Simulation summary

According to r²SCAN-L, a neutral Si-on-Ru antisite defect in CaRuIrSi2 (space group I-4m2) (25-site supercell) has a density of states within about 0.4 eV of the Fermi energy of 0.415 states/eV per atom. According to PBEsol, a neutral native Ga interstitial in CaTi2Ga4 (space group I4/mmm) (28-site supercell) has a density of states within about 0.4 eV of the Fermi energy of 0.659 states/eV per atom. According to PBEsol, Ti4Co3IrGe4 (space group Pm) has a density of states within about 0.4 eV of the Fermi energy of 0.760 states/eV per atom and a ΔE_mix vs. Pnma TiIrGe and Pnma TiCoGe of 5.239 meV per atom. At the HSE03 level, a P atom occupying a Se lattice site in In3Se4 (space group P-43m) (1/16 substitution) shows a density of states within about 0.4 eV of the Fermi energy of 0.256 states/eV per atom. At the r2SCAN level, a neutral vacancy on the Pd sublattice in BaMg4Pd (space group Pmma) (24-site supercell) shows a density of states within about 0.4 eV of the Fermi energy of 0.583 states/eV per atom. According to r2SCAN, a Cu atom occupying a Mn lattice site (site 1 of 2) in Ti4Mn3Rh (space group Pmmm) (1/12 substitution) (remark: doubtful) has a density of states within about 0.4 eV of the Fermi energy of 0.696 states/eV per atom, an electron spin polarization in an energy window around EF of -52.29 %, a net spin magnetisation per cell of 4.005 Bohr magnetons and a maximum site-projected spin moment of 1.562 Bohr magnetons. At the PBEsol level, Mg2Rh3In (space group Cmmm) shows a density of states within about 0.4 eV of the Fermi energy of 0.525 states/eV per atom. According to rev-vdW-DF2, Mg substituting for In (site 2 of 2) in In3Te4 (space group R-3m) (1 in 12) (remark: doubtful) has a density of states within about 0.4 eV of the Fermi energy of 0.262 states/eV per atom. At the r²SCAN+SOC level, a Cd atom occupying a Nb lattice site in cubic BaNbO3 (1/8 substitution) shows a density of states within about 0.4 eV of the Fermi energy of 0.254 states/eV per atom. At the r2SCAN level, an Au atom occupying a Ru lattice site in RuIrCo (space group I4mm) (1/9 substitution) shows a density of states within about 0.4 eV of the Fermi energy of 1.103 states/eV per atom, an electron spin polarization in an energy window around EF of -12.22 %, a net spin magnetisation per cell of 19.16 Bohr magnetons and a maximum site-projected spin moment of 1.924 Bohr magnetons. According to r²SCAN+SOC, La8Rh3Co (space group R-3m) has a density of states within about 0.4 eV of the Fermi energy of 0.936 states/eV per atom. According to PBEsol, Pt substituting for Ni (next to 2 Cu, 6 Fe and 4 Ni) in Fe5Ni6Cu (space group Cmmm) (1 in 18) has a density of states within about 0.4 eV of the Fermi energy of 0.842 states/eV per atom, an electron spin polarization in an energy window around EF of -39.66 %, a net spin magnetisation per cell of 49.84 Bohr magnetons and a maximum site-projected spin moment of 2.652 Bohr magnetons. According to rev-vdW-DF2, mitrofanovite Pt3Te4 has a density of states within about 0.4 eV of the Fermi energy of 0.335 states/eV per atom. According to r2SCAN, Zr5NbBC4 (space group C2/m) has a density of states within about 0.4 eV of the Fermi energy of 0.306 states/eV per atom and a ΔE_mix vs. C2/m Zr5NbC5 and C2/m Zr5NbB5 of -26.06 meV per atom. At the r2SCAN level, a neutral vacancy on the Cu sublattice (site 1 of 4) in Cu9ZnGa2 (space group P4/mmm) (48-site supercell) shows a density of states within about 0.4 eV of the Fermi energy of 0.276 states/eV per atom. According to optB86b-vdW, an Ir atom occupying a Cr lattice site in C15 TaCr2 (1/16 substitution) has a density of states within about 0.4 eV of the Fermi energy of 1.161 states/eV per atom.